[PBE] tetragonal BAlP2 (P-4m2): hole conductivity effective mass (directional harmonic mean) = 0.352 m_0
[PBEsol] tetragonal Li2CN2 (I4/mmm), +2% uniaxial strain along [001]: hole conductivity effective mass (directional harmonic mean) = 1.113 m_0, G_VRH = 17.94 GPa, Hill-averaged Young's modulus = 48.09 GPa, C11 = 62.00 GPa, C12 = 30.38 GPa